Computed values

We ran B2GP-PLYP-D3(BJ)//ωB97X-D3(BJ) on the gas-phase dissociative electron attachment e⁻ + ZrCp(NH2) → Zr(NH2)⁻ + Cp (remark: not checked against measurements; spin-contaminated) and found that its Eth (thermochemical, 0 K) is 4.30 eV.
We ran LAK on r2SCAN geometries on heavily hafnium-doped ZnO (P63mc, 2.78% of the zinc replaced, 1.2×10²¹ dopant atoms/cm³) (neutral dopants on a regular lattice, r2SCAN cell of the dopant-free crystal, SOC off) (remark: the same calculation in HSE06 missed its lab check) and found that its optical effective mass along the c axis (undoped host, rigid bands, same electron concentration) is 0.549 m₀ and its rigid-band optical mass m*_opt perpendicular to c of the undoped crystal at matched electron density is 0.567 m₀.
We ran PBEsol on rescaled r2SCAN geometries on a freestanding 2.93 nm thick membrane with (100) surface orientation, made of Al1 Pt1 in P213 (24 atomic layers, both surfaces Al/Pt-terminated and cut 0.92 Å above the next Al/Pt plane, T = 300 K, transport along the lower-conductivity in-plane <100> direction) (remark: not checked against measurements) and found that its width-normalized ballistic conductance at ΔEF = -0.2 eV is 10.6 G₀/nm, its width-normalized ballistic conductance at ΔEF = -0.1 eV is 7.43 G₀/nm, its width-normalized ballistic conductance at ΔEF = +0.1 eV is 6.61 G₀/nm and its width-normalized ballistic conductance at ΔEF = +0.2 eV is 7.21 G₀/nm.
When splitting of chemisorbed SiCl4 into adsorbed SiCl3 and a chlorine adatom on Si-terminated C54-type TiSi2(111) is calculated with rev-vdW-DF2, the Si-Cl bond length in the transition state (breaking bond) is 2.25 angstrom, the imaginary frequency of the transition state (magnitude, rigid slab) is 72 cm-1, the q_ads(TS), net Bader charge is -0.39 e and the ZPE correction to the forward barrier is -0.03 eV.
When a F–O defect pair (F_i–O_i) in 4H-silicon carbide (4H polytype, charge -1, on the C site with 4 Si at 1.88 to 1.90 Å, atom: F with 3 Si at 1.86 to 1.99 Å, 1 O at 2.21 Å and 5 C at 2.29 to 2.33 Å, part of the defect) is calculated with DFT (r2SCAN), the ground-state Bader charge of F is -0.94 e.
When an H atom (neighbours Zn at 1.78 Å (which has 3 O); nearest O at 2.42 and 2.65 Å; H at 2.17 Å) with the most spin in its sphere at an O vacancy holding two H (charge +1; as two H on metals; the missing O was bonded to 1 In and 3 Zn; nearest metals Zn at 1.8 Å, In at 2.0 Å, Zn at 2.1 Å, Zn at 3.0 Å and Zn at 3.1 Å) in low-density amorphous InGaZnO4 (4.75 g/cm³) is calculated with DFT (r2SCAN) (remark: a learned potential made the glass; the structure isn't a minimum in HSE06; this form is never the stable one in HSE06), the Fermi contact term of the ¹H hyperfine interaction is 1059 MHz, the ¹H hyperfine coupling tensor principal component (smallest in magnitude) is 1056 MHz, the A_mid(¹H) (hyperfine principal value of intermediate magnitude) is 1058 MHz and the ¹H hyperfine interaction along the principal axis of strongest coupling is 1062 MHz.
We ran PBE0-D3(BJ)//ωB97X-D3(BJ) on gaseous [AlF3]2 (name: aluminium trifluoride dimer) (remark: not checked against measurements) and found that its VEA is 0.23 eV, its adiabatic electron affinity (rearranged anion) is 1.33 eV and its anion vertical detachment energy (after anion rearrangement) is 4.16 eV.
We ran rev-vdW-DF2//r2SCAN+rVV10 on the removal of one surface atom as MgCl2(g) on HCl-adsorbed MgO(100) (surface density 2.8 HCl nm⁻², no preadsorbed species) (lateral cell area of 1.41 nm²) (remark: not checked against measurements; a rebuilt layer, which a real surface needn't reach; an upper bound) and found that its lowest removal energy found among the sites, with any ligands supplied by the surface is 2.44 eV.